Simulation summary

crystal, symmetry, functional, bulk modulus K [GPa]
ErCrF6, P312, r2SCAN+U, 56
ZrPt8, "I4/mmm, #139", DFT-r2SCAN, 254